Simulation summary

a-InGaZnO4 functionalized with OH at 6.9 groups/nm², O atom (in C3H8AlO2; bonded to C and Al, and to Ga of the surface) of the adsorbed product of the step O-AlMe(OiPr)* + H2O → O-Al(OH)(OiPr)* + CH4 (earlier: AlMe2(OiPr) monomer binds at O-H and loses Me as CH4), coverage 0.86 per nm² | HSE06 ΔSCF on r2SCAN+rVV10 geometries (remark: not checked against measurements; one small patch, and a learned potential made the glass; the surface is metastable, as it has a lower form; the product may have lower forms) | O 1s XPS chemical shift vs. the O atom bonded to C and Al in gas-phase dimethylaluminium isopropoxide (DMAI): 0.37 eV